Computed values

Ge$_2$Ni$_2$Pd$_5$Si$_2$ in P3m1, No. 156
functional: DFT-PBEsol
density of electronic states g(E) within roughly 0.4 eV on either side of the Fermi level: 0.384 states/eV per atom

AlPt$_3$ in Cmmm, No. 65
functional: DFT (LDA)
volume per atom: 14 Å3/atom

Sr2Cu2MgO2Se2 in I4/mmm, at 16 GPa
functional: DFT-PBEsol
volume per atom: 14 Å3/atom

Bi$_2$FeO$_8$Rh in Cmmm, No. 65
functional: DFT (LDA)
magnetization M: 0.3 μ_B/atom

Mo3Cr2 in P4/mmm, +2.4% uniaxial strain along [001]
functional: DFT-r2SCAN
density of electronic states g(E) within roughly 0.2 eV on either side of the Fermi level: 0.588 states/eV per atom
strain energy: 9.317 meV per atom
uniaxial stress σ (positive in tension): 8.848 GPa

Zr5MnRh4 in P4/mmm
functional: DFT-r2SCAN
calculated electronic band gap: 0.0 eV

O$_4$SiTi in P2$_1$, No. 4
functional: rigid-ion Morse (force field)
volume per atom: 18 Å3/atom

Nb$_3$S$_2$ in I4/mmm, No. 139
functional: rVV10
bulk modulus K: 76 GPa

Au$_8$Pd in I4/mmm, No. 139
functional: DFT-r2SCAN
volume per atom: 17 Å3/atom

GeLa$_2$MgO$_6$ in R$\bar{3}$, No. 148
functional: G0W0+BSE
remark: doubtful
E$_B$ of the lowest-lying direct exciton: 0.586 eV
lowest optically allowed excitonic transition energy: 6.295 eV
BSE refractive index at 589 nm: 2.075

Co$_4$P$_3$Sr in P4/mmm, No. 123
functional: DFT-HSE06
density of electronic states g(E) within roughly 0.2 eV on either side of the Fermi level: 0.248 states/eV per atom

Au$_9$MnTi$_2$ in P4/mmm, No. 123
functional: PET-OMat-S (machine-learned potential)
remark: without LO-TO splitting
maximum zone-center phonon frequency (no LO-TO splitting): 179 cm-1

Pb$_3$STe$_4$Zn$_2$ in R3m, No. 160, under an applied pressure of 3 GPa
functional: DFT-r2SCAN
volume per atom: 27 Å3/atom

Zr2Nb3Cr in R-3m
functional: PET-OMat-S (machine-learned potential)
remark: without LO-TO splitting
maximum zone-center phonon frequency (no LO-TO splitting): 291 cm-1

RbRhS$_2$ in R3m, No. 160
functional: r2SCAN+rVV10
electron effective mass: 0.45 m0

ordered Ga$_{0.4}$Sc$_{0.6}$N in C2/m, No. 12, +1% equibiaxial strain in (010)
functional: MS1
calculated lowest direct bandgap: 2.002 eV

AuF$_6$LiNa in P$\bar{3}$1c, No. 163, lattice fixed to that of NaLiCuF$_6$
functional: OFR2
remark: doubtful: the average over energy may be far from the value at the Fermi level itself, and can even change the other way
density of electronic states g(E) within roughly 0.4 eV on either side of the Fermi level: 0.607 states/eV per atom

H$_6$MnNaRb$_2$ in P$\bar{3}$m1, No. 164
functional: AM05
volume per atom: 18 Å3/atom

MnCu4Al5 in P4/mmm
functional: DFT-r2SCAN
remark: doubtful: it includes the strain energy of another functional's geometry
ΔE$_f$: -0.2 eV per atom

C20H10N4O2 in P-1, at 4 GPa
functional: r2SCAN+D3(BJ)
maximum distance from H to its first-shell neighbors: 1.083 angstrom
volume strain ε$_V$: -13.83 %

CuLaLiPd in R3m, No. 160
functional: DFT-PBEsol
volume per atom: 19 Å3/atom

CdCuO$_4$Zn$_2$ in P2/m, No. 10
functional: SOGGA
density of electronic states g(E) within roughly 0.2 eV on either side of the Fermi level: 0.456 states/eV per atom

Ba2FeTaO6 in P4/mmm, +0.8% biaxial strain in the (001) plane
functional: DFT-r2SCAN
remark: not the ground state
strain component in the direction normal to (001): -0.761 %

Cu$_2$Rh$_5$ in Immm, No. 71, [001] axis strained uniaxially by +2.4%
functional: DFT-r2SCAN
a: 2.682 angstrom
unit-cell parameter b: 3.672 angstrom
lattice parameter c: 18.91 angstrom
ρ$_{calc}$: 11.44 g/cc
average nearest-neighbor distance ⟨d$_{NN}$⟩: 2.642 angstrom
minimum first-shell distance around Rh: 2.640 angstrom